{"formula": "TlCuZrS3", "sg": "Cmcm", "xc": "r2SCAN", "ν of the strongest IR band [cm⁻¹]": 146, "integrated molar absorption coefficient of the strongest IR band [km/mol]": 1485, "total integrated IR intensity [km/mol]": 3890, "highest polar LO phonon frequency [cm⁻¹]": 331}
{"formula": "SrCa2F6", "sg": "I4/mmm", "xc": "r2SCAN", "ν of the strongest IR band [cm⁻¹]": 240, "integrated molar absorption coefficient of the strongest IR band [km/mol]": 1469, "total integrated IR intensity [km/mol]": 2288, "highest polar LO phonon frequency [cm⁻¹]": 449}
{"formula": "MnV(PO4)2F2", "sg": "P-1", "xc": "r2SCAN+U and HSE06", "ν of the strongest IR band [cm⁻¹]": 860, "integrated molar absorption coefficient of the strongest IR band [km/mol]": 5142, "total integrated IR intensity [km/mol]": 21875, "highest polar LO phonon frequency [cm⁻¹]": 1219}
{"formula": "AgBS2", "sg": "P21", "xc": "r2SCAN", "ν of the strongest IR band [cm⁻¹]": 860, "integrated molar absorption coefficient of the strongest IR band [km/mol]": 862, "total integrated IR intensity [km/mol]": 1852, "highest polar LO phonon frequency [cm⁻¹]": 919}
{"formula": "rock-salt magnesium selenide", "sg": "Fm-3m", "xc": "r2SCAN", "ν of the strongest IR band [cm⁻¹]": 182, "integrated molar absorption coefficient of the strongest IR band [km/mol]": 921, "total integrated IR intensity [km/mol]": 921, "highest polar LO phonon frequency [cm⁻¹]": 314}
{"formula": "KZn(HPO4)(H2PO4)·H2O", "sg": "P-1", "xc": "r2SCAN", "ν of the strongest IR band [cm⁻¹]": 2885, "integrated molar absorption coefficient of the strongest IR band [km/mol]": 4126, "total integrated IR intensity [km/mol]": 19687, "highest polar LO phonon frequency [cm⁻¹]": 3591}
{"formula": "δ-holmium(III) sulfide", "xc": "r2SCAN", "ν of the strongest IR band [cm⁻¹]": 179, "integrated molar absorption coefficient of the strongest IR band [km/mol]": 477, "total integrated IR intensity [km/mol]": 2368, "highest polar LO phonon frequency [cm⁻¹]": 354}
{"formula": "CuSeO4·H2O", "sg": "P-1", "xc": "r2SCAN and HSE06", "ν of the strongest IR band [cm⁻¹]": 3255, "integrated molar absorption coefficient of the strongest IR band [km/mol]": 1896, "total integrated IR intensity [km/mol]": 6689, "highest polar LO phonon frequency [cm⁻¹]": 3546}
{"formula": "Hf7O16Zr", "sg": "P-1", "xc": "r2SCAN", "ν of the strongest IR band [cm⁻¹]": 312, "integrated molar absorption coefficient of the strongest IR band [km/mol]": 4532, "total integrated IR intensity [km/mol]": 25529, "highest polar LO phonon frequency [cm⁻¹]": 804}
{"formula": "Ag2S4SnSr", "sg": "I222", "xc": "r2SCAN", "ν of the strongest IR band [cm⁻¹]": 166, "integrated molar absorption coefficient of the strongest IR band [km/mol]": 301, "total integrated IR intensity [km/mol]": 2049, "highest polar LO phonon frequency [cm⁻¹]": 371}
{"formula": "AsCuF7", "sg": "Imma", "xc": "r2SCAN and HSE06", "ν of the strongest IR band [cm⁻¹]": 607, "integrated molar absorption coefficient of the strongest IR band [km/mol]": 565, "total integrated IR intensity [km/mol]": 1992, "highest polar LO phonon frequency [cm⁻¹]": 792}
{"formula": "Cu3NbSeTe3", "sg": "R3m", "xc": "r2SCAN+rVV10 and r2SCAN", "ν of the strongest IR band [cm⁻¹]": 268, "integrated molar absorption coefficient of the strongest IR band [km/mol]": 68.5, "total integrated IR intensity [km/mol]": 157, "highest polar LO phonon frequency [cm⁻¹]": 303}
{"formula": "BaBiNbO6", "sg": "P-31c", "xc": "r2SCAN", "ν of the strongest IR band [cm⁻¹]": 242, "integrated molar absorption coefficient of the strongest IR band [km/mol]": 2803, "total integrated IR intensity [km/mol]": 8731, "highest polar LO phonon frequency [cm⁻¹]": 635}
{"formula": "CdHgS2", "sg": "P3m1", "xc": "r2SCAN+rVV10 and r2SCAN", "ν of the strongest IR band [cm⁻¹]": 193, "integrated molar absorption coefficient of the strongest IR band [km/mol]": 697, "total integrated IR intensity [km/mol]": 1338, "highest polar LO phonon frequency [cm⁻¹]": 297}
{"formula": "orthorhombic silver chromate", "xc": "r2SCAN", "ν of the strongest IR band [cm⁻¹]": 850, "integrated molar absorption coefficient of the strongest IR band [km/mol]": 1332, "total integrated IR intensity [km/mol]": 3785, "highest polar LO phonon frequency [cm⁻¹]": 911}
{"formula": "Cs2PdH4", "sg": "P42/mnm", "xc": "r2SCAN+rVV10 and r2SCAN", "ν of the strongest IR band [cm⁻¹]": 1505, "integrated molar absorption coefficient of the strongest IR band [km/mol]": 1729, "total integrated IR intensity [km/mol]": 3938, "highest polar LO phonon frequency [cm⁻¹]": 1564}
{"formula": "Cu2Ga2SeTe3", "sg": "C2", "xc": "r2SCAN+rVV10 and r2SCAN", "ν of the strongest IR band [cm⁻¹]": 222, "integrated molar absorption coefficient of the strongest IR band [km/mol]": 320, "total integrated IR intensity [km/mol]": 982, "highest polar LO phonon frequency [cm⁻¹]": 238}
{"formula": "AgBaFS", "sg": "P4/nmm", "xc": "r2SCAN", "ν of the strongest IR band [cm⁻¹]": 127, "integrated molar absorption coefficient of the strongest IR band [km/mol]": 473, "total integrated IR intensity [km/mol]": 1155, "highest polar LO phonon frequency [cm⁻¹]": 353}
{"formula": "La2SrTe4", "sg": "I-42d", "xc": "r2SCAN+rVV10 and r2SCAN", "ν of the strongest IR band [cm⁻¹]": 115, "integrated molar absorption coefficient of the strongest IR band [km/mol]": 444, "total integrated IR intensity [km/mol]": 1640, "highest polar LO phonon frequency [cm⁻¹]": 166}
{"formula": "H2KO3PS", "sg": "Cm", "xc": "r2SCAN", "ν of the strongest IR band [cm⁻¹]": 2582, "integrated molar absorption coefficient of the strongest IR band [km/mol]": 4732, "total integrated IR intensity [km/mol]": 11723, "highest polar LO phonon frequency [cm⁻¹]": 2826}
{"formula": "AgF6Mo", "sg": "P-1", "xc": "r2SCAN+U and HSE06", "ν of the strongest IR band [cm⁻¹]": 624, "integrated molar absorption coefficient of the strongest IR band [km/mol]": 803, "total integrated IR intensity [km/mol]": 2636, "highest polar LO phonon frequency [cm⁻¹]": 720}
{"formula": "AgFe(SO4)2", "sg": "C2/m", "xc": "r2SCAN+U and HSE06", "ν of the strongest IR band [cm⁻¹]": 986, "integrated molar absorption coefficient of the strongest IR band [km/mol]": 3346, "total integrated IR intensity [km/mol]": 10681, "highest polar LO phonon frequency [cm⁻¹]": 1277}
{"formula": "AgAlGe2O6", "sg": "C2/c", "xc": "r2SCAN", "ν of the strongest IR band [cm⁻¹]": 844, "integrated molar absorption coefficient of the strongest IR band [km/mol]": 1118, "total integrated IR intensity [km/mol]": 6132, "highest polar LO phonon frequency [cm⁻¹]": 1035}
{"formula": "cerium oxytelluride", "sg": "I4/mmm", "xc": "r2SCAN+U and HSE06", "ν of the strongest IR band [cm⁻¹]": 259, "integrated molar absorption coefficient of the strongest IR band [km/mol]": 3411, "total integrated IR intensity [km/mol]": 5263, "highest polar LO phonon frequency [cm⁻¹]": 530}
{"formula": "Sr2OI2", "sg": "Ibam", "xc": "r2SCAN+rVV10 and r2SCAN", "ν of the strongest IR band [cm⁻¹]": 353, "integrated molar absorption coefficient of the strongest IR band [km/mol]": 632, "total integrated IR intensity [km/mol]": 1739, "highest polar LO phonon frequency [cm⁻¹]": 433}
{"formula": "BiCsS4Si", "sg": "P21/c", "xc": "r2SCAN+rVV10 and r2SCAN", "ν of the strongest IR band [cm⁻¹]": 554, "integrated molar absorption coefficient of the strongest IR band [km/mol]": 545, "total integrated IR intensity [km/mol]": 2744, "highest polar LO phonon frequency [cm⁻¹]": 579}
{"formula": "Ba2CoO6Ru", "sg": "C2/m", "xc": "r2SCAN+U and HSE06", "ν of the strongest IR band [cm⁻¹]": 497, "integrated molar absorption coefficient of the strongest IR band [km/mol]": 1937, "total integrated IR intensity [km/mol]": 10591, "highest polar LO phonon frequency [cm⁻¹]": 715}
{"formula": "MgIn2SnAs4", "sg": "I-42m", "xc": "r2SCAN+rVV10 and r2SCAN", "ν of the strongest IR band [cm⁻¹]": 212, "integrated molar absorption coefficient of the strongest IR band [km/mol]": 548, "total integrated IR intensity [km/mol]": 1778, "highest polar LO phonon frequency [cm⁻¹]": 304}
{"formula": "bismuth niobate", "sg": "Pnna", "xc": "r2SCAN", "ν of the strongest IR band [cm⁻¹]": 510, "integrated molar absorption coefficient of the strongest IR band [km/mol]": 2181, "total integrated IR intensity [km/mol]": 10246, "highest polar LO phonon frequency [cm⁻¹]": 789}
{"formula": "Ir2S3", "sg": "R-3c", "xc": "r2SCAN", "ν of the strongest IR band [cm⁻¹]": 398, "integrated molar absorption coefficient of the strongest IR band [km/mol]": 207, "total integrated IR intensity [km/mol]": 487, "highest polar LO phonon frequency [cm⁻¹]": 404}
{"formula": "samarium arsenate", "sg": "I41/amd", "xc": "r2SCAN", "ν of the strongest IR band [cm⁻¹]": 786, "integrated molar absorption coefficient of the strongest IR band [km/mol]": 1680, "total integrated IR intensity [km/mol]": 4032, "highest polar LO phonon frequency [cm⁻¹]": 926}
{"formula": "silicon monosulfide", "sg": "Cmc21", "xc": "r2SCAN+rVV10 and r2SCAN", "ν of the strongest IR band [cm⁻¹]": 470, "integrated molar absorption coefficient of the strongest IR band [km/mol]": 401, "total integrated IR intensity [km/mol]": 459, "highest polar LO phonon frequency [cm⁻¹]": 596}